DFT results

Calculations on a (100)-oriented tetragonal PdCu$_8$ surface (space group I4/mmm) (thickness t = 15.3 Å) with r²SCAN yield a work function of 4.40 eV.